| crystal | symmetry | theory | remark | resistivity at 300 K [μΩ cm] |
|---|---|---|---|---|
| tetragonal MgZrGa₆ | No. 123 | DFT-PBEsol | - | 20.1 |
| HfCu2Si2 | I4/mmm | DFT-r2SCAN | - | 26.5 |
| Sc5RuAl4 | P4/mmm | DFT-r2SCAN | - | 22.6 |
| hexagonal NbRuIr | No. 194 | DFT-r2SCAN | - | 26.7 |
| orthorhombic Sc₃AlO | No. 47 | DFT-r2SCAN | - | 29.6 |
| rhombohedral Ta₂W₃Ti₂ | No. 166 | DFT-PBEsol | - | 27.6 |
| cubic NbSb | No. 198 | DFT-r2SCAN | doubtful | 114.2 |
| tetragonal W₂Mo₂Ge₃Si₅ | No. 99 | DFT-PBEsol | - | 19.3 |
| hexagonal Sc₂TeSe | No. 194 | DFT-r2SCAN | - | 46.4 |
| rhombohedral Mg₅Zn | No. 155 | DFT-PBEsol | - | 7.2 |
| hexagonal Ti₄GePN₂ | No. 187 | DFT-r2SCAN | - | 24.5 |
| hexagonal RhCuAl₂ | No. 186 | DFT-PBEsol | - | 11.5 |